Simulation summary

Crystal  Symmetry  Case  Functional  Result
Y2CuGeBi  No. 194  -  hybrid DFT (HSE06)  density of states within about 0.4 eV of the Fermi level 0.180 states/eV per atom
Pt2Si  No. 157  Sn replacing Pt (11-fold site), substituted fraction x = 1/18  hybrid DFT (HSE06)  density of states within about 0.4 eV of the Fermi level 0.192 states/eV per atom
Y2FeIr4P3  C222  Ru substituting for Ir (site 2 of 3), 1 in 12  DFT (r2SCAN)  density of states within about 0.4 eV of the Fermi level 0.300 states/eV per atom; spin polarisation near the Fermi level -5.89 %; net spin moment of the cell 7.621 μB; largest spin moment on one atom 2.753 μB
CaPd2PAs  No. 107  Si replacing As, substituted fraction x = 1/9  MS1  density of states within about 0.4 eV of the Fermi level 0.395 states/eV per atom